{"compound": "YRu2GeSi", "space_group": "I4mm", "method": "LDA", "remark": "doubtful: it includes the strain energy of another functional's geometry", "energy of formation [eV/atom]": -0.78}
{"compound": "monoclinic AsP3Se6", "space_group": "Cm", "method": "PET-OMat-S+D3(BJ) (machine-learned potential)", "energy of formation [eV/atom]": -0.01}